Computed values

compound  symmetry  case  theory  density of states within about 0.2 eV of the Fermi energy [states/eV per atom]  spin polarisation of the electronic states near the Fermi level [%]  maximum local spin moment [μ_B]  strain energy [meV per atom]  mean in-plane normal stress in the tension-positive convention [GPa]
hexagonal VMoS2Se2  P-6m2  under biaxial strain of +1.2% in the (0001) plane  PBE+D3(BJ)  0.214  -16.46  0.839  3.386  2.554